* monoclinic P21/c HfO2 doped with 6.25% Ce on the cation sites, epitaxially strained to the (001) plane of the polar phase at +3% biaxial strain, in its own lowest-energy orientation, single Hf30Ce2O64 SQS: r2SCAN+rVV10 effective coordination number of Ce 6.6, mean interatomic distance from Ce to its bonded neighbors 2.253 Å, effective coordination number of Hf 6.6, mean interatomic distance from Hf to its bonded neighbors 2.133 Å, effective coordination number of O 3.4, mean interatomic distance from O to its bonded neighbors 2.141 Å